Calculated properties

[PET-OMAD-S (machine-learned potential)] intermetallic Rh₃PtAl₄ (space group P4/mmm), neutral Pt_Al (next to 8 Rh), 32-atom cell, chemical potentials of the pure elements (remark: doubtful: it relaxed to a cell whose proportions differ from the given one's by over 8%): E_form = 2.03 eV
[mBEEF] intermetallic WMo₁₁ (space group Immm), neutral v_Mo (site 5 of 5), periodic cell with 24 atoms: electronic density of states near the Fermi level (within about 0.4 eV) = 0.654 states/eV per atom
[DFT (PBEsol)] Ag₂TeI₄ (space group I4/m), (101)-oriented surface, 11.0-Å-thick slab: theoretical lowest direct band-gap energy E_dir = 1.581 eV
[DFT (PBEsol)] intermetallic Pt₂NiCu₃, film, in (001) orientation,, about 11 Å thick, orientation given in the ordered crystal's axes, with cobalt in place of the outermost copper: mean distance to the closest neighbouring atom = 2.519 Å, vertical height h between the lowest and highest atoms = 9.045 Å, distance from a substituted site to the nearest host atom in the film = 2.473 Å
[HSE06+D3(BJ)] ordered NbWS₃.₅Te₀.₅ (space group P3m1), neutral Oᵢ, periodic cell with 36 atoms: electronic density of states near the Fermi level (within about 0.4 eV) = 0.282 states/eV per atom
[r2SCAN+rVV10] La2NiN2 (space group I4/mmm), O substituting for N, 1 in 10: ΔE_sub = -3.21 eV
[r2SCAN meta-GGA] lithium iron oxide (LiFeO₃) (space group P1), Mn_Fe (site 2 of 2), 1 out of 6 (remark: not the ground state): net spin magnetisation per cell = 17 Bohr magnetons, maximum atom-resolved spin moment = 2.360 Bohr magnetons
[HSE03] ordered Mg₀.₂₅Cd₀.₇₅S₀.₅Se₀.₅ (space group R3m), (112̄0)-oriented surface, 6.3-Å-thick slab: theoretical band-gap energy = 2.56 eV
[r2SCAN meta-GGA] scandium niobium boride (Sc₂NbB₆) (space group P6/mmm): electronic density of states near the Fermi level (within about 0.4 eV) = 0.171 states/eV per atom
[optB86b-vdW] Nb3Sb2Te5 (space group I-43m), Sn substituting for Sb, 1 in 8 (remark: doubtful): net spin magnetisation per cell = 0.488 Bohr magnetons, maximum atom-resolved spin moment = 0.065 Bohr magnetons
[PBEsol+DMFT] VSnS4 (space group P21/c), (001) surface, 6.2 Å film: highest long-lived on-site d-electron moment in the paramagnetic (PM) phase = 1.087 Bohr magnetons, maximum instantaneous local moment of a d shell = 1.897 Bohr magnetons
[PET-OMat-S (machine-learned potential)] AlB2-type zirconium diboride (space group P6/mmm), Mg_Zr, 1 out of 8: ΔE_sub = 2.88 eV